DFT results

## tetragonal MgCo₄Sn₆(001) surface (I4̄2m, No. 121), 9.3-Å-thick slab
DFT-PBEsol results
surface energy: 1.27 J m⁻²

## monoclinic Y₃BiTe₂(100) surface (C2/m, No. 12), 12.3-Å-thick slab
r²SCAN+SOC results
remark: doubtful: it includes the strain energy of another functional's geometry
surface energy: 0.42 J m⁻²

## monoclinic AuSn₃Sb(010) surface (P2₁/c, No. 14), 8.9-Å-thick slab
DFT-r2SCAN results
surface energy: 0.42 J m⁻²

## trigonal RaCa₂As₂(112̄0) surface (P3̄m1, No. 164), 9.7-Å-thick slab
DFT-r2SCAN results
surface energy: 0.72 J m⁻²

## rhombohedral CdZn₃Se₂Te₂(112̄0) surface (R3m, No. 160), 8.4-Å-thick slab
vdW-DF3-opt1 results
remark: doubtful: it includes the strain energy of another functional's geometry
surface energy: 0.39 J m⁻²

## hcp Al (P63/mmc), (10-11) surface, 19.6 Å film
DFT-r2SCAN results
surface energy: 0.95 J m⁻²
expt.: Al (Fm-3m): mean surface energy = 0.98 J/m² (solid-vapor surface)

## Ca2Pd2Ga (C2/c), (010) surface, 8.5 Å film
DFT-HSE06 results
remark: doubtful: it includes the strain energy of another functional's geometry
surface energy: 1.01 J m⁻²

## IrRh2Ni2Al5 (P4/mmm), (110) surface, 8.3 Å film
PET-OMat-S (machine-learned potential) results
surface energy: 1.63 J m⁻²